Calculations on the reaction H2 → H* + H* on O-precovered W(110) (θ = 0.5 ML, threefold hollows, 2×1 structure) (lateral cell area 1.13 nm², under 10 Pa of gas) with transition-state theory on rev-vdW-DF2//r²SCAN+rVV10 (remark: r2SCAN+rVV10 missed its lab check on barriers; assumes that the H is carried off; the saddle may be that of another motion; with estimated vibrations) yield a log10 of the net rate per site in s⁻¹ at 150 °C, for this reaction in the absence of competing ones of 2.6, a log10 of the net rate per site in s⁻¹ at 250 °C, for this reaction in the absence of competing ones of 2.8, a log10 of the net rate per site in s⁻¹ at 350 °C, for this reaction in the absence of competing ones of 3.0 and a log10 of the net rate per site in s⁻¹ at 450 °C, for this reaction in the absence of competing ones of 3.2.